{"formula": "MgGe2SnTe5", "sg": "P3m1", "case": "-1% [0001] uniaxial strain", "xc": "rev-vdW-DF2", "mean transverse normal strain [%]": 0.368}
{"formula": "Al3P2As", "sg": "P3m1", "case": "+0.5% [0001] uniaxial strain", "xc": "DFT (PBEsol)", "mean transverse normal strain [%]": -0.107}
{"formula": "titanium(IV) oxide (TiO2)", "sg": "P3_121", "case": "+0.5% [11-20] uniaxial strain", "xc": "r2SCAN meta-GGA", "mean transverse normal strain [%]": -0.184}
{"formula": "Sn3SSe5", "sg": "P3m1", "case": "-3% [0001] uniaxial strain", "xc": "PBE+D3(BJ)", "mean transverse normal strain [%]": 0.459}
{"formula": "Ni2Al5", "sg": "I4/mmm", "case": "+2.4% uniaxial strain along [110]", "xc": "DFT (PBEsol)", "mean transverse normal strain [%]": -0.627}
{"formula": "WMoS3Se", "sg": "P3m1", "case": "-3.6% uniaxial strain along [0001]", "xc": "PBE+D3(BJ)", "mean transverse normal strain [%]": 0.206}
{"formula": "Ta2Nb2C3Si", "sg": "R3m", "case": "+0.75% uniaxial strain along [0001]", "xc": "DFT-LDA", "mean transverse normal strain [%]": -0.214}
{"formula": "Cd7ZnS4Te4", "sg": "R3m", "case": "+2% [0001] uniaxial strain", "xc": "DFT (PBEsol)", "mean transverse normal strain [%]": -0.636}
{"formula": "InAlSb2", "sg": "P3m1", "case": "+2% [11-20] uniaxial strain", "xc": "r2SCAN meta-GGA", "mean transverse normal strain [%]": -0.501}
{"formula": "Ta3NbRu4", "sg": "I4/mmm", "case": "+1.2% uniaxial strain along [001]", "xc": "DFT (PBE)", "mean transverse normal strain [%]": -0.399}
{"formula": "rutile tin(IV) oxide", "case": "+1.5% [001] uniaxial strain", "xc": "DFT (PBEsol)", "mean transverse normal strain [%]": -0.545}
{"formula": "GaAlSb2", "sg": "P-4m2", "case": "+3% [110] uniaxial strain", "xc": "DFT (PBE)", "mean transverse normal strain [%]": -0.871}
{"formula": "AgCrSSe", "sg": "R3m", "case": "+0.5% [0001] uniaxial strain", "xc": "DFT (PBEsol)", "mean transverse normal strain [%]": -0.224}
{"formula": "Pd5GaAs", "sg": "P4/mmm", "case": "+1% [110] uniaxial strain", "xc": "DFT (PBEsol)", "mean transverse normal strain [%]": -0.306}
{"formula": "Ru2Ir2Co", "sg": "R3m", "case": "+1.5% uniaxial strain along [0001]", "xc": "DFT (PBEsol)", "mean transverse normal strain [%]": -0.254}
{"formula": "HfTiN2", "sg": "P3m1", "case": "+0.5% [1-100] uniaxial strain", "xc": "DFT (PBEsol)", "mean transverse normal strain [%]": -0.123}